Computed values

According to r2SCAN, the AlHf4Si4(001) surface (space group C2/m) (terminated by a half layer of Al over HfSi) has a γ_surf of 1.6 J/m2. At the r2SCAN level, the (010) surface of Gd2Cu(SO4)2(TeO3)2 (space group P-1) (ending in O over O and GdSO2Te) shows a γ_surf of 0.4 J/m2.